## tetragonal In₂Al₈N₈SbAs (P4̄)
r2SCAN results
alloy formation enthalpy from the I4̄ parent compounds InAl₄N₄As and InAl₄N₄Sb: 5.842 meV atom⁻¹